DFT results

formula & symmetry & experiment & theory & modulus of rigidity [GPa] & Young's modulus E [GPa] \\
\hline
V3C2H & R-3m & - & PBEsol & 168 & 417 \\
rhombohedral Cu4 Ge3 Li7 Mg1 Si1 & R3m & - & r²SCAN+rVV10 & 46 & 113 \\
trigonal Sc6 Te9 Zr1 & P-31m & - & r2SCAN & 32 & 79 \\
tetragonal strontium molybdate & - & shear modulus 33.4 GPa (Hill average from single-crystal elastic constants, ultrasonic pulse), Young's modulus 87 GPa & r²SCAN+U & 36 & 92 \\
cubic Ga2 Li1 Tc1 & Fm-3m & - & r2SCAN & 48 & 128 \\
hexagonal scandium(III) sulfide (Sc$_{2}$S$_{3}$) & P6$_{3}$/m & - & r2SCAN & 33 & 81 \\
BaHgS2 & C2/m & - & PBEsol & 13 & 31 \\
tetragonal Al1 In1 N2 & I-42d & - & r2SCAN & 89 & 228 \\
trigonal Al1 As1 Ge2 Si2 & P3m1 & - & r2SCAN & 56 & 136 \\
GeAsSe & P-3m1 & - & r²SCAN+rVV10 & 25 & 61 \\
PbAs2O6 & P-31m & - & r2SCAN & 62 & 160 \\
cubic Al3 Mn1 Ni4 & Im-3m & - & r2SCAN & 88 & 225 \\